Simulation summary

r²SCAN predicts that Mg2HfRh4Sn [P4/mmm] has an absorptive part of the interband relative permittivity at 3 eV of 12 and an absorptive part of the interband relative permittivity at 5 eV of 10.

r²SCAN gives intermetallic La₂AgZn₇ [P-4m2] a real dielectric function ε_1(633 nm) of -8.7 and an optical dielectric constant (imaginary part, 633 nm) of 15.

r²SCAN+rVV10 predicts that LaPtCl [R-3m] has a cohesive energy with SOC of 5.51 eV atom⁻¹.

r²SCAN predicts that Zr₃AlN (zirconium aluminum nitride) [Cmcm] has a single-crystal elastic constant C44 of 93.6 GPa, a single-crystal elastic constant C55 of 113 GPa and a single-crystal elastic constant C66 of 127 GPa.